Computed values

r2SCAN gives the TaMoN (11-20) surface (R3m, rhombohedral) (5.9 Å thick film) a vacuum work function of 3.3 eV.